Simulation summary

crystal; case; theory; remark; thermochemical threshold Eth(0 K) [eV]
the gas-phase dissociative electron attachment e⁻ + SiCl3(NHtBu) → SiCl2(NHtBu)⁻ + Cl; -; B2GP-PLYP-D3(BJ)//ωB97X-D3(BJ); not checked against measurements; 2.54
the gas-phase dissociative electron attachment e⁻ + WFCl4 → WFCl3⁻ + Cl; -; B2GP-PLYP-D3(BJ)//ωB97X-D3(BJ); not checked against measurements; 0.98
reaction CF3CH2I(g) + e⁻ → CF3(g) + CH2I⁻(g); parent molecule: 1,1,1-trifluoro-2-iodoethane; CCSD(T)//ωB97X-D3(BJ); not checked against measurements; 3.00
gas-phase ion-pair formation e⁻ + GeMe2(NH2)2 → GeMe(NH2)2⁺ + CH3⁻ + e⁻; -; B2GP-PLYP-D3(BJ)//ωB97X-D3(BJ); not checked against measurements; 9.17
the gas-phase dissociative ionization e⁻ + Ta(NtBu) → Ta + NtBu⁺ (rearranged) + 2 e⁻; -; B2GP-PLYP-D3(BJ)//ωB97X-D3(BJ); "not checked against measurements; an atom's spin-orbit lowering may be too small"; 12.04
the gas-phase dissociative electron attachment e⁻ + TaCl3Br2 → TaCl2Br2⁻ + Cl; -; ωB97M-V//ωB97X-D3(BJ); not checked against measurements; 1.39
the gas-phase dissociative electron attachment e⁻ + CH2SH → H2CS + H⁻; parent molecule: sulfanylmethyl radical; B2GP-PLYP-D3(BJ)//ωB97X-D3(BJ); not checked against measurements; 1.31
reaction InF3(CO)(g) + e⁻ → InF3(g) + CO⁺(g) + 2e⁻; -; r2SCAN-D4//ωB97X-D3(BJ); not checked against measurements; 14.34
dissociative ionization of gaseous RuH(PF3)3 to RuH(PF3)2⁺ + PF3 + 2e⁻ by electron impact; -; ωB97M-V//ωB97X-D3(BJ); not checked against measurements; 8.72
the gas-phase dissociative electron attachment e⁻ + Si(CH2Ph)Cl3 → Si(CH2Ph)Cl2⁻ + Cl; -; ωB97M-V//ωB97X-D3(BJ); not checked against measurements; 2.34
gas-phase dissociative electron attachment e⁻ + Si(NMe2)2(OiPr) → Si(NMe2)2 + OiPr⁻; -; ωB97M-V//ωB97X-D3(BJ); not checked against measurements; 1.12
the gas-phase dissociative ionization e⁻ + FeCl(CO)3 → FeCl(CO)2 + CO⁺ + 2 e⁻; -; r2SCAN-D4//ωB97X-D3(BJ); "not checked against measurements; a ground state's spin is unsure"; 15.09
reaction GaH3(PH3)(g) + e⁻ → GaH3(g) + PH3⁺(g) + 2e⁻; -; B2GP-PLYP-D3(BJ)//ωB97X-D3(BJ); not checked against measurements; 10.20
gas-phase dissociative ionization e⁻ + TiCl3(OEt) → TiCl3 + OEt⁺ (rearranged) + 2 e⁻; -; PBE0-D3(BJ)//ωB97X-D3(BJ); not checked against measurements; 10.30
gas-phase ion-pair formation e⁻ + Si(nPr)F3 → Si(nPr)F2⁺ + F⁻ + e⁻; -; B2GP-PLYP-D3(BJ)//ωB97X-D3(BJ); not checked against measurements; 10.82
gas-phase ion-pair formation e⁻ + AlH2(SiMe3) → AlH2⁻ + SiMe3⁺ + e⁻; -; PBE0-D3(BJ)//ωB97X-D3(BJ); not checked against measurements; 8.04
the gas-phase dissociative electron attachment e⁻ + P(vinyl) → P + C2H3⁻; -; r2SCAN-D4//ωB97X-D3(BJ); not checked against measurements; 3.02
gas-phase dissociative ionization e⁻ + RhMe(CO)2 → RhMe(CO) + CO⁺ + 2 e⁻; -; r2SCAN-D4//ωB97X-D3(BJ); not checked against measurements; 15.58
gas-phase dissociative electron attachment e⁻ + HfCl3(StBu) → HfCl2(StBu)⁻ + Cl; -; PBE0-D3(BJ)//ωB97X-D3(BJ); "not checked against measurements; a ground state's spin is unsure"; 4.22
gas-phase dissociative ionization e⁻ + SiCpF2 → SiCpF + F⁺ + 2 e⁻; -; ωB97M-V//ωB97X-D3(BJ); not checked against measurements; 21.56
the gas-phase dissociative ionization e⁻ + MoF4(NH2) → MoF4⁺ + NH2 + 2 e⁻; -; B2GP-PLYP-D3(BJ)//ωB97X-D3(BJ); not checked against measurements; 12.52
GeCl(NH3) + Cl⁻ channel of DEA to gaseous GeCl2(NH3); -; CCSD(T)//ωB97X-D3(BJ); not checked against measurements; 0.61
gas-phase dissociative electron attachment e⁻ + EtCpH → C6H7⁻ (SMILES [CH2]C1=CC=CC1) + CH3; parent molecule: 1-ethylcyclopentadiene; ωB97M-V//ωB97X-D3(BJ); not checked against measurements; 2.42
electron-induced loss of a singly charged fluorine cation from gas-phase WOF leaving neutral WO and 2 free electrons; -; PBE0-D3(BJ)//ωB97X-D3(BJ); "not checked against measurements; a ground state's spin is unsure"; 23.41
gas-phase dipolar dissociation e⁻ + Ir(CO)(PH3) → Ir(PH3)⁻ + CO⁺ + e⁻; -; r2SCAN-D4//ωB97X-D3(BJ); "not checked against measurements; a ground state's spin is unsure"; 15.74
gas-phase ion-pair formation e⁻ + SnMe2I → SnMe2⁺ + I⁻ + e⁻; -; r2SCAN-D4//ωB97X-D3(BJ); not checked against measurements; 6.57
gas-phase dissociative ionization e⁻ + MoCp2Me → MoCp2 + CH3⁺ + 2 e⁻; -; ωB97M-V//ωB97X-D3(BJ); not checked against measurements; 11.53
fragmentation of a free AuS molecule into atomic gold and the S⁻ anion upon electron capture; -; r2SCAN-D4//ωB97X-D3(BJ); "not checked against measurements; includes a large, rough spin-orbit shift"; 0.91
the gas-phase dissociative electron attachment e⁻ + PtMe3 → PtMe2⁻ + CH3; -; CCSD(T)//ωB97X-D3(BJ); not checked against measurements; 0.28
BClI⁻ + Cl dissociation channel of electron attachment to an isolated BCl2I molecule; -; PBE0-D3(BJ)//ωB97X-D3(BJ); not checked against measurements; 3.44
gas-phase dissociative electron attachment e⁻ + WF5(SMe) → WF4(SMe) + F⁻; -; PBE0-D3(BJ)//ωB97X-D3(BJ); not checked against measurements; 0.86
the gas-phase dissociative electron attachment e⁻ + Hf(MeCp)(NMe2)3 → Hf(NMe2)3 + MeCp⁻; -; ωB97M-V//ωB97X-D3(BJ); not checked against measurements; 2.82